First-principles data

formula, theory, valence offset (film less substrate) [eV], conduction offset (film less substrate) [eV]
InOF(011) with a Li2AgSb(110) overlayer, r2SCAN+rVV10 with HSE06 band edges, 3.84, 1.36
InSe(0001) (P-6m2) with a Ba2ZnN2(101) overlayer, r2SCAN+rVV10 with HSE06 band edges, 0.845, 0.927